First-principles data

Q: What does r2SCAN+D3(BJ) give for krypton (Kr) (space group P6$_{3}$/mmc, No. 194)?
A: The volume is 46.3 Å³ per atom.

Task: estimate the HSE06 result for BaSrHfS$_{4}$ (space group Cmcm, No. 63).
Answer: volume 26.7 Å³ per atom

Task: estimate the PET-OMat-S (machine-learned potential) result for Mg$_{2}$Co$_{2}$Ga$_{3}$ (space group C2/m, No. 12).
Answer: bulk modulus 81 GPa

Task: estimate the r2SCAN+rVV10 result for CsNaMgPb (space group Ama2) (-1.5% uniaxial strain along [001]) (remark: doubtful: the average over energy may be far from the value at the Fermi level itself, and can even change the other way).
Answer: density of states within about 0.2 eV of the Fermi level 0.287 states/eV per atom

Task: estimate the LDA result for Hf$_{4}$C$_{3}$S (space group Cmmm, No. 65) (remark: doubtful: it includes the strain energy of another functional's geometry).
Answer: formation energy -1.14 eV per atom

Task: estimate the HSE06 result for BiInF$_{6}$ (space group P3, No. 143) (remark: doubtful: it relaxed to a cell whose proportions differ from the given one's by over 8%).
Answer: theoretical band gap 5.12 eV

Q: What does LAK give for Sr$_{3}$MgFe$_{2}$O$_{9}$ (space group P$\bar{3}$m1, No. 164) (-4.5% (0001) biaxial strain)?
A: The hole mass (harmonic mean over directions) is 1.213 m_e and the largest spin moment on one atom is 2.545 μB.

Task: estimate the HSE06 result for CoTeCl (space group C2/m, No. 12).
Answer: theoretical band gap 1.60 eV

Task: estimate the PET-MAD-S 1.6 (machine-learned potential) result for Sn$_{6}$GeSi$_{5}$ (space group P3m1, No. 156).
Answer: formation energy 0.15 eV per atom

Task: estimate the HSE06 result for CsHI$_{2}$ (space group I4/mcm, No. 140) (uniaxial strain ∥ [100]: -1%).
Answer: electron effective mass 0.66 electron masses

Q: What does HSE06 give for a sheet of W2S2SeTe (remark: doubtful: it includes the strain energy of another functional's geometry)?
A: The formation energy is -0.60 eV per atom.

Q: What does HSE06 give for K$_{2}$CdGe (space group Cmcm, No. 63)?
A: The theoretical band gap is 0.41 eV.

Q: What does PBEsol give for Mg$_{4}$NiRhPd$_{2}$Sb$_{4}$ (space group I222, No. 23)?
A: The density is 6.851 g/cm³, the mean distance to the nearest neighbour is 2.677 Å, the lattice constant a is 6.103 Å, the lattice constant b is 6.132 Å, the lattice constant c is 12.42 Å and the mean distance from the Pd site to its 12 nearest neighbours is 2.854 Å.

Task: estimate the r2SCAN result for InScZnO4 (space group R3m) (+2% biaxial strain in the (0001) plane).
Answer: energy relative to the unstrained cell 9.557 meV/atom and mean in-plane stress, positive in tension 5.988 GPa

Task: estimate the SevenNet-0 (machine-learned potential) result for Mg$_{3}$MoN$_{4}$ (space group Pmn2$_{1}$, No. 31) (-0.75% (010) biaxial strain).
Answer: energy relative to the unstrained cell 0.676 meV/atom and mean in-plane stress, positive in tension -1.091 GPa

Q: What does SCAN give for Mg2TiO4 (space group P-3m1) (on the lattice of Mg2SiO4)?
A: The hole mass (harmonic mean over directions) is 2.088 m_e.

Task: estimate the SevenNet-l3i5 (machine-learned potential) result for Eu2STe (space group P4/mmm) (+2% uniaxial strain along [100]).
Answer: energy relative to the unstrained cell 1.881 meV/atom and uniaxial stress, positive in tension 0.976 GPa

Q: What does PET-OMat-S (machine-learned potential) give for Ba2AgTl4Al3 (space group P-4m2)?
A: The bulk modulus is 36 GPa.

Task: estimate the PET-MAD-S 1.6 (machine-learned potential) result for OII-hafnium(IV) oxide (uniaxial strain ∥ [010]: +1%).
Answer: energy relative to the unstrained cell 0.985 meV/atom and uniaxial stress, positive in tension 3.048 GPa

Task: estimate the HSE06 result for SnTiO$_{3}$ (space group Amm2, No. 38).
Answer: theoretical smallest direct gap 2.847 eV

Task: estimate the MVS result for CsLiIrCl$_{6}$ (space group P312, No. 149).
Answer: magnetic moment 0.11 μB per atom

Q: What does r2SCAN give for ZrIr$_{2}$Si$_{2}$ (space group I4/mmm, No. 139)?
A: The density of states within about 0.2 eV of the Fermi level is 0.329 states/eV per atom, the shear modulus (Hill average) is 114.6 GPa, the Young's modulus (Hill average) is 294.4 GPa, the elastic constant C11 is 380.4 GPa, the elastic constant C12 is 162.9 GPa and the elastic constant C13 is 138.7 GPa.

Q: What does PBEsol give for BaMn$_{2}$F$_{6}$ (space group P$\bar{3}$1m, No. 162) (keeping the SrMn$_{2}$F$_{6}$ lattice)?
A: The mean distance to the nearest neighbour is 2.128 Å and the mean distance from the Ba site to its 6 nearest neighbours is 2.523 Å.

Q: What does rev-vdW-DF2 give for NbMo$_{2}$S$_{3}$Se$_{3}$ (space group P3m1, No. 156)?
A: The density of states within about 0.2 eV of the Fermi level is 0.316 states/eV per atom.